{"compound": "orthorhombic K2CuP", "space_group": "Cmcm", "system": "temperature: 300", "method": "Boltzmann equation in PBEsol", "average lattice thermal conductivity at room temperature (PBEsol) [W/m·K]": 1.66}
{"compound": "CsRbO2", "space_group": "C2/c", "method": "r²SCAN", "ε_s": 8}
{"compound": "hexagonal SrPdP", "space_group": "P6_3/mmc", "method": "r²SCAN+rVV10", "mass density [g/cc]": 5.72, "decomposition energy (negative if stable) [meV/atom]": -46, "cohesive energy (E_coh) [eV per atom]": 4.43, "DOS(E_F) [per eV per atom]": 0.47}
{"compound": "cubic KInAl2O4", "space_group": "P2_13", "method": "r²SCAN", "net magnetization [μ_B/atom]": 0.0}
{"compound": "rhombohedral BaOI", "space_group": "R-3m", "method": "HSE", "calculated direct band gap [eV]": 3.78}
{"compound": "cubic BaCd", "space_group": "Pm-3m", "method": "isotropic Eliashberg theory in PBEsol", "isotropic Migdal–Eliashberg critical temperature [K]": 0.2}
{"compound": "GaMo3Te3", "space_group": "P63/m", "method": "r²SCAN", "net magnetization [μ_B/atom]": 0.0}
{"compound": "tetragonal MoGaGe", "space_group": "I4mm", "method": "r²SCAN", "mean atomic volume [Å3/atom]": 15}
{"compound": "tetragonal Hf2NbSb", "space_group": "I-4", "method": "r²SCAN", "rms electron velocity at the Fermi level [10⁵ m/s]": 1.92}
{"compound": "tetragonal K2BeSiSe4", "space_group": "I-42m", "method": "r²SCAN", "mean atomic volume [Å3/atom]": 25}
{"compound": "tetragonal SrPd2Al2", "space_group": "I4/mmm", "method": "GGA-PBEsol", "heat of formation [eV per atom]": -0.7}
{"compound": "triclinic Th2PaPt4", "space_group": "P-1", "method": "r²SCAN", "degree of current spin polarization (negative when minority-spin dominated) [%]": 0.0, "minimum plasma frequency over all directions [eV]": 1.93, "ω_p (maximum over directions) [eV]": 2.78, "resistivity–mean free path product [10⁻¹⁶ Ω m²]": 25.3, "minimum ρλ over the transport axes [10⁻¹⁶ Ω m²]": 18.2, "ρλ figure of merit along the least favorable axis [10⁻¹⁶ Ω m²]": 33.2}